First-principles data

formula & space group & case & theory & remark & result \\
\hline
hafnium titanium niobium nitride (HfTi$_2$NbN$_4$) & P2/m & at a pressure of 16 GPa & MACE-MPA-0 (machine-learned potential) & - & mean atomic volume 9.9 A^3/atom \\
S$_3$MoO$_{12}$ & R$\bar{3}$ & - & DFT-PBE & - & m$_e$* 1.25 m_0 \\
CoAsO$_3$ & R3c & +1% equibiaxial strain in (0001) & MACE-MPA-0 (machine-learned potential) & doubtful: it relaxed to a cell whose proportions differ from the given one's by over 8% & mean atomic volume 14.1 A^3/atom \\
trigonal Te & P3$_1$21 & under uniaxial strain of +1% in the [1$\bar{1}$00] direction & PBE+D3 & - & min. optical phonon freq. at Γ (imag. as negative) 88.23 cm-1 \\
tin germanide (Sn$_5$Ge) & Cm & +2.4% equibiaxial strain in (010) & DFT-PBE & - & mean atomic volume 36.0 A^3/atom \\
BiSbTe$_2$ & P3m1 & - & r²SCAN+rVV10 & - & mean atomic volume 33.6 A^3/atom \\
barium calcium fluoride (BaCa$_2$F$_6$) & P$\bar{3}$m1 & +1.6% equibiaxial strain in (0001) & DFT-PBEsol & - & lattice parameter a 4.107 Å; unit-cell edge length c 19.33 Å; ρ 3.898 g/cm3; nearest-neighbor distance averaged over all atoms 2.366 Å; minimum first-shell distance around F 2.266 Å; longest F–neighbour distance in the first coordination sphere 3.155 Å \\
HfSSe & - & free-standing 2D crystal, +1.5% equibiaxial in-plane strain & PET-MAD-S 1.6 (machine-learned potential) & without LO-TO splitting & highest Γ-point phonon frequency 295 cm-1 \\